Simulation summary

Within PET-OMat-S (machine-learned potential), Fe₄Pt₃Mn (C2/m) is found to have a cell volume per atom of 13 Å3/atom.
Within hybrid DFT (HSE06), ordered Mg₀.₂Hg₀.₄Zn₀.₄Se (R3m) is found to have a calculated direct gap Eg,dir of 0.875 eV.